Calculated properties

| compound | case | functional | remark | result |
|---|---|---|---|---|
| amorphous SiO2 of low density | reaction Si-O + HF → Si-F + H-O of one molecule with one Si-O bond, at one 1.62 Å bond picked as typical, with the attacked Si bonded to 4 O, and the leaving O to 2 Si at an angle of 129° to the bond | PBE0-D3(BJ) on r2SCAN+rVV10 geometries | not checked against measurements; the glass is a bond-switching model | pre-reactive complex energy relative to the separated reactants (free molecule and empty glass) -0.38 eV |
| oxidation by aqueous H2O2 of the Si-Si bond at a (100)-like Si(OH)2-Si edge site of the H-terminated Si10 cage model of silicon | 3 further explicit waters, etchant at 1 mol/L, multistep oxidation | PBE0-D3(BJ)/SMD//B3LYP-D4 | this method missed its lab check; in ωB97M-V/SMD it lies below a neighboring minimum, so is no barrier from that side | G_rel of the Si–O bond-forming, H-transfer transition state TS1 (25 °C, zero at separated reactants) 64.2 kJ mol⁻¹ |
| 5-atom Au cluster on the bare, p(2×2)-reconstructed Ge(100) surface with buckled dimers | unreacted with the surface | DFT-PBEsol | the same calculation in r2SCAN+rVV10 missed its lab check; may include a change of the surface itself; rests on an intact structure that is metastable against reacting with the surface | energy of the heaped or upright form less the flat-lying form 0.69 eV |
| bare hexagonal La2O3(0001) | C atom (in C2H3O2; bonded to 3 H and C) of reacted acetic acid (split into C2H3O2 (on La) and H (on O)), coverage 0.83 per nm² | HSE06 ΔSCF on r2SCAN+rVV10 geometries | not checked against measurements; other products may be lower; a little less sure, as it converged slowly | C 1s core-level shift (CLS) from the line of C with bonds to 3 H and to C in gas-phase AcOH -1.37 eV |